First-principles data

When the (0 1 0) surface of Ni(VO)2(PO4)2 in P21/c, #14 (half a plane of O termination above V) is calculated with r2SCAN+U, the moment within spheres of topmost atoms (V) is 0.66 μB and the moment within spheres of topmost atoms (Ni) is 1.66 μB.
We ran r2SCAN on the (1 0 0) surface of intermetallic Ba8CuIn2 in C2/m, #12 (half a plane of Cu termination above Ba) and found that its tensile surface stress averaged over directions is 0.3 N/m.
When a Tb_Cs center in cesium terbium zinc selenide (CsTbZnSe3) in Cmcm, #63 is calculated with r2SCAN+rVV10 with HSE06 band edges (remark: further charges may be stable), the zero phonon line (hole capture at charge 0) is 1.94 eV, the relaxation energy (hole capture at charge 0) is 0.88 eV, the emission peak if radiative (hole capture at charge 0) is 1.06 eV and the emission width at 300 K (hole capture at charge 0) is 0.51 eV.
We ran r2SCAN on titanium phosphide (Ti3P) in P42/n, #86 and found that its formation energy is -0.93 eV/atom.
We ran r2SCAN with HSE06 band edges on an Al_Ge center in stannite Cu2CdGeSe4 in I-42m, #121 (in the growth that favours it most) and found that its formation energy with Fermi level at valence band top (charge 0) is 0.86 eV and its formation energy with Fermi level at valence band top (charge -1) is 0.92 eV.
We ran r2SCAN+rVV10 on a small electron polaron in thallium silver telluride (TlAgTe) in Pnma, #62 (remark: no self-trapped carrier was found) and found that its trapping energy is 0.00 eV.
We ran r2SCAN with HSE06 band edges on a C_Sb center in titanium iron platinum antimonide (Ti2FePtSb2) in I-42d, #122 (remark: further charges may be stable) and found that its unpaired electrons (charge +2) is 1, its unpaired electrons (charge +1) is 2 and its unpaired electrons (charge -1) is 0.00.
When the (001) surface of Y4Al2O9 in P21/c (ending in O over O and Y) is calculated with r2SCAN, the outer atoms move out from slab middle (O) is -0.09 Å.